Calculated properties

r²SCAN+rVV10 gives the etch step (*Ge)SiCl3 + *Ge-Cl → *Ge-*Ge + SiCl4(g) (SiCl4 leaving, with a neighbour's Cl; once the site has reacted with 2 Cl2; Ge in place of three of the site's Si neighbours) on silicon (100)-(2×1) with a single chlorine on each dimer atom (1.18 nm² cell) (remark: includes the strain of a crowded layer; other bonds change too) a zero-point correction to the reaction energy (to the separated products) of -0.03 eV.